(110) cubic Co1 Ga1 Mn1 Ru1 surface [F-43m], 4.1 Å film / HSE / calculated bandgap energy 0.00 eV
rhombohedral Ag1 Cu1 [R-3m] / MS0 / density of states within about 0.4 eV of the Fermi energy 0.280 states/eV per atom